Simulation summary

Task: estimate the SevenNet-0 (machine-learned potential) result for Al5In3O12 (P1).
Answer: ΔEf -2.40 eV per atom

Q: What does GGA-PBEsol give for ordered Mg0.5Zn0.25Cd0.25WO4 (C2, monoclinic)?
A: The hole conductivity effective mass (directional harmonic mean) is 2.314 m_e and the energy of mixing ΔE_mix (reference states: MgZnW2O8 and MgCdW2O8, both in space group P2) is 3.973 meV/atom.